{"formula": "InTlCs2F6", "sg": "#225", "xc": "r²SCAN", "magnetic moment [μB per atom]": 0.00}
{"formula": "MgTl2SiO4", "sg": "#7", "xc": "r²SCAN", "magnetic moment [μB per atom]": 0.00}
{"formula": "NbTi2Ga3Ba3O14", "sg": "#150", "xc": "GGA-PBEsol", "magnetic moment [μB per atom]": 0.00}
{"formula": "Au7Al16As", "sg": "Fm-3m", "xc": "r²SCAN", "magnetic moment [μB per atom]": 0.00}
{"formula": "InRhS3", "sg": "R3m", "xc": "optB88-vdW", "magnetic moment [μB per atom]": 0.00}
{"formula": "Gd7Cu16FeO32", "sg": "P2", "xc": "r2SCAN+U", "remark": "the magnetic order is undecided", "magnetic moment [μB per atom]": 0.68}
{"formula": "B-type Y2O3", "xc": "r²SCAN", "magnetic moment [μB per atom]": 0.00}
{"formula": "IrEr2Na3S6", "sg": "#12", "xc": "r²SCAN", "remark": "4f moments left out", "magnetic moment [μB per atom]": 0.00}
{"formula": "Dy2CaSe4", "sg": "#10", "xc": "r2SCAN+rVV10", "remark": "4f moments left out", "magnetic moment [μB per atom]": 0.00}
{"formula": "Ba4NaSiS4", "sg": "#5", "xc": "r²SCAN", "magnetic moment [μB per atom]": 0.00}
{"formula": "Sr5CuO9", "sg": "#13", "xc": "r2SCAN+U+rVV10", "magnetic moment [μB per atom]": 0.00}
{"formula": "MgSb2S4", "sg": "#12", "xc": "r²SCAN", "magnetic moment [μB per atom]": 0.00}